DFT results

clean Cu(110), reaction Ru(EtCp)2 → C14H17Ru* + H* (by C-H scission; Ru(EtCp)2 = bis(ethylcyclopentadienyl)ruthenium), 1.08 nm² cell by r2SCAN+rVV10 => qB(reacting Cu, TS) from Bader charge analysis 0.21 e, qB(reacting C, TS) from Bader charge analysis -0.29 e, qB(reacting H, TS) from Bader charge analysis -0.05 e